Calculated properties

## CsAgThTe3 (Cmcm)
r2SCAN+rVV10 results
calculated Eg^dir: 1.69 eV
calculated Eg^SOC: 1.47 eV

## cesium metatitanate (Cmcm, no. 63)
HSE results
calculated Eg^dir: 5.14 eV
calculated Eg^SOC: 5.10 eV

## Cs2NiO2 (I4/mmm, no. 139)
r2SCAN+U+rVV10 results
calculated Eg^dir: 2.80 eV

## RbCaPSe4 (P2_1/m, no. 11)
HSE results
calculated Eg^dir: 2.62 eV
calculated Eg^SOC: 2.50 eV

## GdCmZr2O7 (Imma)
r²SCAN results
calculated Eg^dir: 3.08 eV

## BeGeSb2 (I-42d, no. 122)
GW (G₀W₀@HSE06) results
calculated Eg^dir: 1.15 eV
renormalisation factor Z at the valence-band maximum: 0.79
quasiparticle residue at the bottom of the conduction band: 0.80

## Cs4AuHF2 (P2/m)
HSE results
calculated Eg^dir: 3.22 eV
calculated Eg^SOC: 3.05 eV
calculated minimum direct band gap with spin-orbit coupling: 3.14 eV

## RbBa2ReN4 (Pmn2_1, no. 31)
HSE results
calculated Eg^dir: 3.18 eV
calculated Eg^SOC: 3.16 eV
calculated minimum direct band gap with spin-orbit coupling: 3.17 eV

## Rb2SeBr4 (I4/mmm)
HSE results
calculated Eg^dir: 2.91 eV
calculated Eg^SOC: 2.83 eV

## CsSrMnI6 (P1, no. 1)
HSE results
calculated Eg^dir: 2.04 eV
calculated Eg^SOC: 1.92 eV

## CoFe3Cr2(PO4)6 (R3, no. 146)
HSE results
calculated Eg^dir: 3.00 eV

## K3Nb2AsSe11 (Cc)
HSE results
calculated Eg^dir: 2.01 eV
calculated Eg^SOC: 1.92 eV

## BaTiSeS2 (C222_1, no. 20)
HSE results
calculated Eg^dir: 0.48 eV
calculated Eg^SOC: 0.48 eV
calculated minimum direct band gap with spin-orbit coupling: 0.48 eV

## Ruddlesden-Popper BaLa2Fe2O7
HSE results
calculated Eg^dir: 3.82 eV

## Na2MoF6 (P4_2/mnm, no. 136)
HSE results
calculated Eg^dir: 2.31 eV

## UNb3O10 (Fddd, no. 70)
HSE results
calculated Eg^dir: 2.26 eV

## K3Bi3TiS8 (R-3m, no. 166)
HSE results
calculated Eg^dir: 2.01 eV
calculated Eg^SOC: 1.82 eV
calculated minimum direct band gap with spin-orbit coupling: 1.82 eV

## C8H9N3O (P-1, no. 2)
HSE results
calculated Eg^dir: 3.05 eV
calculated Eg^SOC: 2.99 eV

## Er2Co(SO4)2(TeO3)2 (P-1)
HSE results
remark: 4f levels left out
calculated Eg^dir: 4.80 eV
calculated Eg^SOC: 4.75 eV

## EuAg2Te2 (P-3m1, no. 164)
HSE results
calculated Eg^dir: 1.38 eV

## CsRbSnS3 (C2/m, no. 12)
HSE results
calculated Eg^dir: 3.48 eV
calculated Eg^SOC: 3.48 eV
calculated minimum direct band gap with spin-orbit coupling: 3.48 eV

## Cs2Tl2PtO6 (C2/m, no. 12)
HSE results
calculated Eg^dir: 2.64 eV
calculated Eg^SOC: 2.32 eV
calculated minimum direct band gap with spin-orbit coupling: 2.61 eV

## RbZnTiCl6 (C2, no. 5)
HSE results
calculated Eg^dir: 2.84 eV

## CsPuSnCl6 (P312, no. 149)
r2SCAN+U results
calculated Eg^dir: 2.05 eV
calculated Eg^SOC: 1.88 eV

## C13H11CdNO7 (P-1)
HSE results
calculated Eg^dir: 3.92 eV
calculated Eg^SOC: 3.92 eV

## C10H12Br4Cl2CuN2O (P-1, no. 2)
r2SCAN+rVV10 results
calculated Eg^dir: 0.98 eV

## Cs2FeTe2 (Ibam)
HSE results
calculated Eg^dir: 2.37 eV
calculated Eg^SOC: 2.29 eV

## K2HfSi3O9 (P6_3/m, no. 176)
HSE results
calculated Eg^dir: 6.84 eV
calculated Eg^SOC: 6.66 eV
calculated minimum direct band gap with spin-orbit coupling: 6.83 eV

## BaSr2Y2Cu2PtO10 (Cm, no. 8)
HSE results
calculated Eg^dir: 3.68 eV
calculated Eg^SOC: 3.50 eV

## alpha-CuMoO4 (P-1)
HSE results
calculated Eg^dir: 3.82 eV

## LaPu2F11 (Ibam)
r2SCAN+U results
calculated Eg^dir: 2.42 eV
calculated Eg^SOC: 2.21 eV

## RbGaThBr6 (P-31c, no. 163)
r2SCAN+rVV10 results
calculated Eg^dir: 3.51 eV
calculated Eg^SOC: 3.39 eV